Crystal  Case  Method  Result
first intermediate in the aqueous cleavage of the Si-O bond of Si(OSiH3)2(CH3)-OSiH3 (a cluster model of a low-k organosilicate) by HF with acetic acid  3 further explicit waters, etchant at 1 mol/L, its parts already together, associative path; at this point: adduct  ωB97M-V/SMD//B3LYP-D4  WBI of the Si–O bond to the leaving group 0.53; q_IAO(central Si) 1.78 e; IAO partial charge of the leaving oxygen atom -1.01 e; Si–F Wiberg index for the newly created bond 0.37
fourth transition state in the aqueous cleavage of the Si-O bond of SiF3-OSi(OH)F2 (a cluster model of SiO2) by HF with H3O⁺  3 further explicit waters, etchant at 1 mol/L, its parts already together, associative path; at this point: Si-O breaks  ωB97M-V/SMD//B3LYP-D4  WBI of the Si–O bond to the leaving group 0.04; q_IAO(central Si) 2.08 e; IAO partial charge of the leaving oxygen atom -0.90 e
first intermediate in the aqueous cleavage of the Si-O bond of Si(OH)3-OSiH3 (a cluster model of SiO2) by two HF  3 further explicit waters, etchant at 1 mol/L, its parts already together, associative path; at this point: adduct  ωB97M-V/SMD//B3LYP-D4  WBI of the Si–O bond to the leaving group 0.51; q_IAO(central Si) 1.91 e; IAO partial charge of the leaving oxygen atom -0.99 e; Si–F Wiberg index for the newly created bond 0.48
first transition state in the aqueous cleavage of the Si-O bond of Si(OSiH3)2(CH3)-OSiH3 (a cluster model of a low-k organosilicate) by water (helped by NH4⁺)  3 further explicit waters, etchant at 1 mol/L, associative path; at this point: Si-O forms and 2 H transfers  ωB97M-V/SMD//B3LYP-D4  WBI of the Si–O bond to the leaving group 0.47; q_IAO(central Si) 1.75 e; IAO partial charge of the leaving oxygen atom -1.00 e; Wiberg bond index of the forming Si–O bond 0.51